r2SCAN gives the (001) surface of Y2Ge2O7 (P-1) a molecular adsorption energy of H2O with the functional used of -1.08 eV. r2SCAN predicts that the (001) surface of strontium gallium oxide Sr3Ga2O6 (I4/mmm) has a molecular adsorption energy of H2O with the functional used of -0.79 eV.